Simulation summary

| formula | symmetry | theory | result |
|---|---|---|---|
| SrRhGeSi2 | I4mm | r2SCAN meta-GGA | N(EF) 0.35 per eV per atom |
| TlSmGeS4 | P21/m | r2SCAN+rVV10 shifted to the HSE06 gap | long-wavelength refractive index 2.46; optical dielectric constant 6.07; 589 nm refractive index 2.60; long-wavelength Δn 0.095; refractive-index anisotropy at 589 nm 0.103; V-number 14 |
| Na2ScCrS4 | P2/m | r2SCAN meta-GGA | E_form -1.62 eV atom⁻¹ |
| RhPd4Cu5 | P4/mmm | r2SCAN meta-GGA | reflectance at a wavelength of 450 nm 58 %; reflectance at a wavelength of 550 nm 61 %; reflectance at a wavelength of 633 nm 63 %; reflectance at a wavelength of 650 nm 63 % |
| K2CuF4 | Cmce | r2SCAN meta-GGA | magnetization 0.11 T |
| RbHgGa2I8 | P-3 | r2SCAN+rVV10 | ab-plane effective electron mass 0.77 mₑ; me* along c 0.29 mₑ |
| C10H12CuN2O8S2 | P21/c | r2SCAN+rVV10 | calculated Eg (direct) 2.04 eV |
| AgNO3 | R3m | r2SCAN meta-GGA | mean Bader atomic volume of silver 18.5 Å3; mean Bader atomic volume of nitrogen 5.6 Å3; mean Bader atomic volume of oxygen 12.3 Å3 |
| Dy5Rh2O12 | C2/m | r2SCAN meta-GGA | dNN(Rh–O) 1.93 Å; dNN(Dy–O) 2.29 Å |
| MnV(P2O7)2 | P1 | r2SCAN+U | volume per atom 12.7 Å³ per atom |
| AlAsS3 | C2/m | r2SCAN+rVV10 | mh* along b 0.38 mₑ; hole eff. mass (17° from [10−1]) 3.0 mₑ; hole eff. mass (17° from [101]) 11 mₑ |
| LaPtAl | Pnma | r2SCAN meta-GGA | avg. Bader charge (La) 1.43 e; avg. Bader charge (Pt) -2.70 e; avg. Bader charge (Al) 1.27 e |
| V3NiGa4 | Pmn21 | r2SCAN meta-GGA | mean Bader atomic volume of vanadium 11.7 Å3; mean Bader atomic volume of nickel 13.9 Å3; mean Bader atomic volume of gallium 15.5 Å3 |
| TlZnAsO4 | P21 | r2SCAN shifted to the HSE06 gap | optical absorption edge at 1 μm⁻¹ (direct transitions only) 4.74 eV; calculated onset energy in excess of the band gap Eg 0.12 eV; optical absorption edge at 10 μm⁻¹ (direct transitions only) 4.91 eV; α at 589 nm (direct transitions only) 0.00 per μm; ideal solar cell efficiency η (thickness L = 0.5 μm, direct absorption) 0.0 % |
| ScTaRh2Sb2 | Pmn21 | r2SCAN+SOC | spin splitting of the valence band 15 meV; spin-splitting parameter α of the valence band 0.08 eV Å; magnitude of the conduction-band spin splitting 68 meV; linear spin-splitting coefficient of the conduction band 0.58 eV Å |
| Sc3Pd4Sn | P4/mmm | r2SCAN meta-GGA | scandium 3d density of states at the Fermi energy per eV per scandium atom 0.67; palladium 4d density of states at the Fermi energy per eV per palladium atom 0.21; tin 5s density of states at the Fermi energy per eV per tin atom 0.039; tin 5p density of states at the Fermi energy per eV per tin atom 0.49 |